First-principles data

| compound | symmetry | method | result | experiment |
|---|---|---|---|---|
| Na3Bi2UTe6 | C2/m, No. 12 | r2SCAN+rVV10 | magnitude of the spin contribution to the uranium magnetic moment in the presence of SOC 2.59 Bohr magnetons | - |
| YHf$_{3}$Rh$_{4}$ | R$\bar{3}$m | r²SCAN | wavelength of the reflectance dip 450 nm; R$_{min}$ at the reflectivity dip 39 % | - |
| CoGe | P6/mmm | r²SCAN | shear modulus μ 106 GPa; Young's modulus E 265 GPa; lateral contraction ratio ν 0.25; mass density 8.11 g/cc; bulk modulus of elasticity 178 GPa; universal elastic anisotropy index 0.08 | CoGe (Ni3Sn4 type, C2/m): density 8.24 g/cm³ (pycnometric) |
| Pd$_{4}$Au$_{5}$In | P$\bar{1}$ | r²SCAN | plasma frequency ω$_{p}$ 5.75 eV; root-mean-square Fermi velocity 8.82 ×10⁵ m/s; ρ$_{0}$ × λ 13.6 ×10⁻¹⁶ Ω m²; ħω_p,min 5.34 eV; maximum plasma frequency 6.41 eV; ρ × λ (best axis) 11.4 ×10⁻¹⁶ Ω m² | - |
| La$_{4}$ZrN$_{5}$ | I4 | r²SCAN | calculated E$_{gap}$ 0.00 eV | - |
| Cs3KTe2 | P-4m2 | r2SCAN+rVV10 | Cs 5p orbital occupancy per atom 6.0; Cs 5p-band center vs. VBM (occupied states) -8.52 eV; K 3p orbital occupancy per atom 6.0; K 3p-band center vs. VBM (occupied states) -14.15 eV; Te 5s orbital occupancy per atom 1.8; Te 5s-band center vs. VBM (occupied states) -8.93 eV | - |
| Ti$_{3}$PdO | I4/mcm | r²SCAN | avg. Bader charge (Ti) 1.26 e; avg. Bader charge (Pd) -2.23 e; avg. Bader charge (O) -1.55 e | - |
| NaLiMnSe2 | P3m1 | r²SCAN | energy above the convex hull 0.0 meV/atom; cohesive energy 3.42 eV per atom; mass density 3.71 g/cc | - |